Simulation summary

| Crystal | Space group | Theory | Result |
|---|---|---|---|
| KLaAlF$_{7}$ (potassium lanthanum aluminum fluoride) | C2/m | r²SCANh | volume 13.8 Å^3/atom |
| Cr$_{2}$O$_{4}$(OH)·H$_{2}$O | P1 | DFT (r2SCAN) | enthalpy of formation -1.59 eV atom⁻¹ |
| Mn2Ge2P | P-4c2 | DFT (PBE) | total magnetic moment per atom 0.20 μ_B/atom |
| KBaYF$_{6}$ (potassium barium yttrium fluoride) | F$\bar{4}$3m | DFT (r2SCAN) | D$_{calc}$ 3.00 g/cc; energy relative to competing phases 175 meV/atom; cohesive energy 5.26 eV atom⁻¹ |
| La2CoMnO6 | R-3 | r²SCAN+U | largest atom-resolved magnetic moment 2.76 μB |
| CoThV$_{2}$O$_{8}$ (cobalt thorium vanadium oxide) | I$\bar{4}$m2 | r²SCAN+U | min(donor d weight at VB edge, acceptor d weight at CB edge) 32 % |
| MgVO2 | R-3m | DFT (r2SCAN) | largest atom-resolved magnetic moment 2.09 μB; magnetization 0.00 T; min(E$_{non}$-FM) − E$_{FM}$ -343 meV per magnetic atom |
| Cs3Rb3Au2(N3)4 | C2/m | hybrid DFT (HSE06) | calculated E$_{g}$ (direct) 2.28 eV |
| UO$_{3}$ (uranium oxide) | Pm$\bar{3}$n | r²SCAN+U | incompressibility 290 GPa |
| NaLuF$_{4}$ (sodium lutetium fluoride) | P3 | DFT (r2SCAN) | shear modulus G 48.3 GPa; tensile modulus 123 GPa |
| Ni$_{2}$Ce$_{4}$C$_{4}$N | Pmmm | DFT (r2SCAN) | calculated band gap E$_{g}$ 0.00 eV |
| NaLiS (sodium lithium sulfide) | P2$_{1}$3 | r²SCANh | volume 20.4 Å^3/atom |